DFT results

In-Ga-O in the amorphous phase (In:Ga at. ratio 3:1), O atom (bonded to 3 In; 2.91 Å from the defect) at an O vacancy holding one H (charge -1; as H on metal; the missing O was bonded to 3 In and 1 Ga; nearest metals Ga at 1.7 Å, In at 1.9 Å, In at 2.4 Å, In at 2.5 Å and In at 3.6 Å) by r2SCAN (remark: such values missed their lab check; a learned potential made the glass; it may ionize in a larger cell; metals trap two of the electrons, and in HSE06 such forms are almost never as stable as charge +1) -> quadrupole coupling C_Q of ¹⁷O 3.88 MHz, field-gradient asymmetry η 0.77